Computed values

crystal; symmetry; system; method; result
TaAlCu4; F-43m; -; HSE06 hybrid DFT; frequency of the lowest Γ-point optical mode (negative values denote imaginary frequencies) 62.71 cm-1
InBSb2; P-4m2; +2% uniaxial strain along [100]; DFT (PBEsol); "D(E) averaged from about 0.2 eV below to about 0.2 eV above E_F 0.151 states/eV per atom; elastic strain energy 1.471 meV atom⁻¹; axial stress under uniaxial loading (tensile positive) 0.997 GPa"
MgGeN2; I-42d, no. 122; -; PET-OMAD-S (machine-learned potential); mean atomic volume 11.8 Å³/atom
Ti2GaC; R3m; -; DFT (PBEsol); frequency of the lowest Γ-point optical mode (negative values denote imaginary frequencies) 116.8 cm-1